DFT results

MN15 gives MgCdSnSe2S (space group Cm, No. 8) a computed band gap E_g of 2.3 eV.
DD-RSH-CAM+SOC predicts that LiScPb2O6 (space group R3) has a computed band gap E_g of 2.9 eV.